Simulation summary

Crystal & Space group & Method & Remark & Calculated G0W0+BSE optical gap [eV] \\
\hline
LaAgTi2O6 & R32 & G0W0 with the Bethe-Salpeter equation (from r2SCAN) & estimated for the indirect exciton, with the direct one at 3.08 eV & 2.93 \\